Simulation summary

crystal; symmetry; theory; result
CuS4ScSn; Imma; r2SCAN; "shear modulus 36.5 GPa; Young's modulus 95.0 GPa; Poisson ratio 0.30; density 4.14 g/cm³; hydrostatic bulk modulus 79.6 GPa; universal anisotropy index 0.40"
OPoZr; P4/nmm; r2SCAN+rVV10; "hole mass (in the ab plane) 0.30 m_e; hole mass (along c) 1.6 m_e"
Ca3Ge7Pd2; Cmmm; r2SCAN; "plasma frequency 4.92 eV; rms Fermi velocity 6.74 ×10⁵ m/s; resistivity times mean free path 14.5 ×10⁻¹⁶ Ω m²; lowest plasma frequency 2.97 eV; highest plasma frequency 5.85 eV; resistivity times mean free path along best axis 10.4 ×10⁻¹⁶ Ω m²"
CeCoO8Pa2; P2/m; r2SCAN+U; "energy above hull 23 meV/atom; density 8.61 g/cm³"
F5K2Mn; C2/c; r2SCAN+U; "largest spin moment within a sphere 3.29 μB; mean spin splitting in the top 1 eV of filled states 0.008 eV; mean spin splitting in the bottom 1 eV of empty states 0.023 eV; best other order less best altermagnet 0.0 meV per magnetic atom"
AlCe2Ge6; C2/m; r2SCAN; "mean Bader charge (Ce) 1.41 e; mean Bader charge (Al) 1.62 e; mean Bader charge (Ge) -0.74 e"
OSc4Zr; C2/c; r2SCAN; net moment 0.0 μB/atom
Ca2P3Pd3; Immm; r2SCAN; volume 18 Å³/atom
Au2Ca3PdSn3; P-62m; r2SCAN; "field gradient Vzz (Ca) 0.35 ×10²¹ V/m²; field gradient's asymmetry (Ca) 0.65; quadrupole coupling size (Ca) 0.343 MHz; highest NQR line (Ca) 0.070 MHz; field gradient Vzz (Pd) -1.77 ×10²¹ V/m²; field gradient's asymmetry (Pd) 0.00"
Hg2PCl2; C2/m; r2SCAN+rVV10; elastic constant (C46) -1.7 GPa
Ta2Ni9Ge; P4/mmm; r2SCAN; "plasma frequency 2.12 eV; rms Fermi velocity 1.73 ×10⁵ m/s; resistivity times mean free path 21.7 ×10⁻¹⁶ Ω m²; lowest plasma frequency 1.20 eV; highest plasma frequency 2.45 eV; resistivity times mean free path along best axis 16.7 ×10⁻¹⁶ Ω m²"
Ca2LaNSb; P4/mmm; r2SCAN; "electrons per atom (filled shells, La 5d) 2.2; band centre from the Fermi level (filled shells, La 5d) -2.96 eV; electrons per atom (filled shells, La 4f) 0.2; band centre from the Fermi level (filled shells, La 4f) -2.66 eV; electrons per atom (filled shells, Sb 5s) 1.6; band centre from the Fermi level (filled shells, Sb 5s) -10.11 eV"
Y6BiSe3S2; C2/m; r2SCAN; "unscreened plasma energy of free electrons 3.30 eV; least unscreened plasma energy over polarisations 2.73 eV; lowest plasmon 16.64 eV; plasmonic quality −ε1/ε2 at 633 nm 0.55; sunlight absorbed by an opaque piece 47 %; daylight through a 10 nm film 65 %"
MgFePdPt; F-43m; r2SCAN; "sizes of spin moments (with spin-orbit coupling, Fe) 3.42 μB; sizes of spin moments (with spin-orbit coupling, Pt) 0.24 μB; net spin moment (with spin-orbit coupling) 3.69 μB per formula unit"
Sc4Rh5Cu; P4/mmm; r2SCAN; "plasma frequency 4.17 eV; rms Fermi velocity 5.19 ×10⁵ m/s; resistivity times mean free path 16.0 ×10⁻¹⁶ Ω m²; lowest plasma frequency 3.80 eV; highest plasma frequency 4.83 eV; resistivity times mean free path along best axis 13.0 ×10⁻¹⁶ Ω m²"
GdLiSe3Sr; C2/m; r2SCAN+rVV10; "mean Bader basin volume (Li) 4.0 Å³; mean Bader basin volume (Sr) 19.5 Å³; mean Bader basin volume (Gd) 17.2 Å³; mean Bader basin volume (Se) 37.6 Å³"